cubic ordered In₀.₂₅Al₀.₇₅As (space group P-43m), Rh incorporated on the Al sublattice, ordered alloy, chemical potentials referenced to the elemental phases
functional: r2SCAN with HSE06 band edges
remark: not checked against measurements
defect formation energy with EF halfway between the VBM and CBM: 2.42 eV
stable charge state q at midgap EF: 0.00 e

cubic ordered Ga₀.₈₇₅Al₀.₁₂₅As (space group F-43m), P incorporated on the Ga sublattice, ordered alloy, Wyckoff position 4a, coordinated by 4 As at an average distance of 2.46 Å, chemical potentials referenced to the elemental phases
functional: r2SCAN with HSE06 band edges
remark: not checked against measurements
defect formation energy with EF halfway between the VBM and CBM: 2.70 eV
stable charge state q at midgap EF: 1 e